DFT results

When interstitial Ni in α-Al2O3 (R-3c) (charge 0) is calculated with DFT-r2SCAN (remark: such values missed their lab check, which had only other elements), the initial-state Al 2p BE shift vs. pristine bulk (one atom at 2.2 Å from the defect center, lower-valued of 2 distinct environments there) is -0.21 eV, the initial-state Al 2p core-level binding energy shift relative to the pristine crystal for an atom 2.2 Å from the defect center (higher value of 2 inequivalent site types at that distance) is -0.13 eV, the initial-state chemical shift of the aluminum 2p binding energy for one atom 2.3 Å from the centre of the defect, referenced to the perfect lattice is 0.03 eV, the initial-state Al 2p BE shift vs. pristine bulk (one atom at 2.5 Å from the defect center, lower-valued of 2 distinct environments there) is 0.08 eV, the initial-state Al 2p core-level binding energy shift relative to the pristine crystal for an atom 2.5 Å from the defect center (higher value of 2 inequivalent site types at that distance) is 0.16 eV and the initial-state chemical shift of the aluminum 2p binding energy for one atom 3.1 Å from the centre of the defect, referenced to the perfect lattice is 0.01 eV.